DFT results

Q: What does PBEsol ΔSCF on r2SCAN+rVV10 geometries give for a Cl atom (in a molecule with no bond to the surface; bonded to 3 F) of intact adsorbed ClF3 on Si(100)-2×1 surface saturated with H–Si–Si–OH dimers, all oriented the same way within a row (0.85 nm⁻² coverage) (remark: the surface is metastable, as it has a lower form; at best metastable, as a reacted form is lower; less sure, as electrons probably drifted into a level that the hole pulls down; a charge-transfer final state, so the main line may lie higher; functionals disagree widely)?
A: The binding energy Eb of the chlorine 2p3/2 level with respect to the vacuum level of the surface without adsorbates (calibrated to one measured line) is 206.90 eV.

Task: estimate the optB88-vdW//rev-vdW-DF2 result for Si2H6* → SiH3SiH2* + H* on Rh(211) precovered with 5.6 Cl/nm² (1.07 nm² of surface per periodic cell) (remark: the same calculation in rev-vdW-DF2 missed its lab check on clean surfaces' barriers; the saddle has no imaginary mode on a rigid slab; the saddle is mainly another motion than the bond's breaking).
Answer: TS energy vs. gas-phase reactant -0.35 eV

Task: estimate the HSE06 result for Ge on Si's site next to interstitial O in α-quartz SiO2 (space group P3221) (in its lowest form at each charge) (remark: not checked against measurements).
Answer: algebraically smallest eigenvalue of Pij, the elastic dipole tensor, in the 0 charge state (positive if the crystal expands) -1.2 eV, intermediate eigenvalue of the elastic dipole tensor in charge state 0 (positive for lattice expansion) 1.6 eV and largest principal value of the elastic dipole tensor in charge state 0 (positive for lattice expansion) 10.4 eV

Q: What does HSE06 ΔSCF on r2SCAN geometries give for B on Si's site next to a vacancy of O in HfSiO4 (space group I41/amd) (charge +1, atom: Hf with 7 O at 1.99 to 2.26 Å, 2.3 Å from the defect) (remark: such values missed their lab check, which had only other elements; the frozen core may make Hf's shifts 10 to 20% too large)?
A: The change in hafnium 4f binding energy from its perfect-crystal value is 0.63 eV.

Q: What does HSE06 ΔSCF on r2SCAN geometries give for the Hf-H pair (Hf(Zr)–H(i)) in monoclinic zirconium oxide (charge +1, atom: O with 1 H at 0.98 Å, 1 Hf at 2.18 Å, 2 Zr at 2.22 to 2.31 Å and 1 O at 2.60 Å, 1.0 Å from the defect) (remark: such values missed their lab check)?
A: The O 1s BE shift referenced to the same crystallographic site in the pristine host is 2.50 eV and the O 1s core-level binding energy shift relative to the average over O sites in the perfect crystal is 2.25 eV.

Task: estimate the RPBE//r2SCAN+rVV10 result for the reaction H(g) → H(surface) on GaN(10-10) + 6.1 H/nm² (adsorbed on the bare surface) (simulation cell with a 0.99 nm² cross-section parallel to the surface) (remark: not checked against measurements).
Answer: average reaction energy from zero to this coverage -3.08 eV

Task: estimate the B3LYP-D4/C-PCM with no outer waters result for TeF4(OH)⁻ (aq) (singlet complex with a distorted square-pyramidal structure).
Answer: shortest Te–F bond distance 2.040 angstrom, Te–F bond length (max) 2.066 angstrom and Te–OH bond length 1.960 angstrom

Task: estimate the HSE06 ΔSCF on r2SCAN+rVV10 geometries result for an F atom (bonded to Hf of the surface) of reacted SiMe3F (split into C3H9Si (on O) and F (on Hf)) on bare monoclinic HfO2(-111) (coverage 0.76 per nm²) (remark: not checked against measurements; other products may be lower).
Answer: core-level F 1s binding-energy shift (relative to F bonded to Si in gaseous SiMe3F) -2.70 eV

Task: estimate the HSE06-D3(BJ)//r2SCAN+rVV10 result for the reaction Ga(Me2amd)3* → Ga vacancy + Ga(Me2amd)3(g) (Me2amd = N,N'-dimethylacetamidinate) at a top Ga atom (originally bonded to 6 F) on sixfold-coordinated site on GaF3(01-12) (simulation cell with a 2.01 nm² cross-section parallel to the surface) (remark: not checked against measurements; a state may be metastable).
Answer: etch product desorption energy 4.11 eV

Task: estimate the ωB97M-V/C-PCM//B3LYP-D4 result for the aqueous cleavage of the Si-O bond of Si(OSiH3)2(SiH3)-OSiH3 (a cluster model of silicon's native oxide) by H3PO4 (1 M etchant, 3 more waters treated explicitly, associative channel) (remark: this method missed its lab check; the change with temperature is unreliable).
Answer: lg(k/s⁻¹) per bond from Eyring theory at 80 °C and c(etchant) = 1 mol/L -1.6 and lg(k/s⁻¹) per bond from Eyring theory at 160 °C and c(etchant) = 1 mol/L -1.2

Q: What does LAK on r2SCAN geometries give for a Zn atom (bonded to 4 O at 1.86 to 2.02 Å) in amorphous 2:1:2 indium-gallium-zinc oxide (melt-quench model no. 6, without defects) (remark: such values missed their lab check; a learned potential made the glass)?
A: The ⁶⁷Zn quadrupolar coupling constant C_Q is -23.0 MHz.

Q: What does r2SCAN+rVV10 give for the initially bare amorphous Al2O3 surface at an adsorbed HBr coverage of 2.7 nm⁻² (simulation cell with a 1.11 nm² cross-section parallel to the surface) (remark: a rebuilt layer, which a real surface needn't reach; from a provisional projection; one patch of a glass that a learned potential made)?
A: The average ICOHP of the Br-Al bonds for added Br coordinated to 1 Al is -6.10 eV and the ⟨ICOBI⟩(Br–Al), added Br, CN_Al = 1 is 0.78.